Calculated properties

formula & space group & case & functional & remark & result \\
\hline
Bi$_{2}$AsN & P4/mmm & in the Y$_{2}$AsN lattice & DFT-r2SCAN & - & calculated band-gap energy 0.00 eV \\
GaPtCa$_{2}$O$_{6}$ & R$\bar{3}$ & P = 4 GPa & DFT-r2SCAN & - & calculated band-gap energy 0.00 eV \\
CuNiScLa & Amm2 & in the LaYNiCu lattice & SCAN & doubtful & average electron speed at the Fermi level 3.155 10⁵ m/s \\
Hg$_{2}$Mg$_{4}$Te$_{3}$S$_{3}$ & P1 & - & DSH+SOC & - & calculated smallest direct gap 2.222 eV \\